Simulation summary

LaMg2TaO6 in P21
functional: r²SCAN
mass density: 6.54 g/cc
energy above the convex hull of competing phases: 78 meV/atom
cohesive energy (E_coh): 6.46 eV/atom